Computed values

Calculations on Sc2Ge2Te5 [P-3m1, no. 164] with rev-vdW-DF2 yield a conduction-band effective mass of 0.50 m₀.
Calculations on ScBiTi2O6 [P4/mmm, no. 123] with DFT (PBE) yield a density of states within about 0.2 eV of the Fermi energy of 0.763 states/eV per atom, a spin polarization near EF of 22.87 % and a highest spin moment of any atom of 0.276 μB.
With LDA+U, we obtain for Cd2HgTe3 [I-4m2, no. 119] a V/N of 33.3 A^3/atom.
With DFT (PBEsol), we obtain for Na2TaBiO6 [P4/mmm, no. 123] (+1% uniaxial strain along [100]) a calculated energy band gap of 0.00 eV.
Calculations on GeSc2Se2Te2 [Pmm2, no. 25] (+1.5% biaxial strain in the (010) plane, other dimensions held) with DFT (PBE) yield an average nearest-neighbor distance of 2.769 Å, a shortest center-to-vertex distance in the Te coordination polyhedron of 2.815 Å and a maximum first-shell bond length around tellurium of 3.011 Å.
With PBE+D3(BJ), we obtain for TiMoSe4 [P-6m2, no. 187] (on the lattice of WMoSe4) a density of states within about 0.2 eV of the Fermi energy of 0.253 states/eV per atom.
With DFT (PBEsol), we obtain for Be2RuPt [P4/mmm, no. 123] (at 2 GPa) a lattice constant a of 2.765 Å, a unit cell dimension c of 5.603 Å, a crystal density of 12.18 g/cm3 and an average nearest-neighbor distance of 2.391 Å.
With WC, we obtain for Mg3ZnO4 [P4/mmm] (remark: doubtful: it includes the strain energy of another functional's geometry) a structural energy difference relative to the R-3m form of -2.64 meV atom⁻¹.